Computed values

formula & space group & method & result \\
\hline
orthorhombic Ag$_5$InMg$_6$ & Immm & DFT-r2SCAN & bulk modulus 66 GPa \\
Zn5Ga7 & C2/m & DFT-r2SCAN & resistivity times mean free path along worst axis 10.4 ×10⁻¹⁶ Ω m² \\
orthorhombic MoO$_4$Sr$_2$ & Pbca & r2SCAN+U & magnetic moment 0.00 μB per atom \\
tetragonal GeNi$_2$Rh & P4/mmm & DFT-r2SCAN & unscreened plasma energy of free electrons 3.18 eV; least unscreened plasma energy over polarisations 2.75 eV; lowest plasmon 17.92 eV; plasmonic quality −ε1/ε2 at 633 nm 0.12; sunlight absorbed by an opaque piece 36 %; daylight through a 10 nm film 14 % \\
BaCuCmS3 & Cmcm & DFT-HSE06 & calculated band gap 2.15 eV \\
trigonal Br$_6$CsErPb & P312 & r2SCAN+rVV10 shifted to the HSE06 gap & refractive index at 589 nm (across c) 1.90; refractive index at 589 nm (along c) 1.85 \\
rhombohedral Al$_2$CsF$_8$Rb & R$\bar{3}$ & DFT-r2SCAN & nearest neighbours (Al–F) 1.68 Å; nearest neighbours (Rb–F) 2.90 Å; nearest neighbours (Cs–F) 3.03 Å \\
orthorhombic ordered NiSn$_{0.5}$Ge$_{0.5}$ & Pbcm & DFT-r2SCAN & interband ε2 (0.5 eV) 75; interband ε2 (0.75 eV) 35; interband ε2 (1 eV) 22; interband ε2 (1.25 eV) 18; interband ε2 (1.5 eV) 15; interband ε2 (2 eV) 17 \\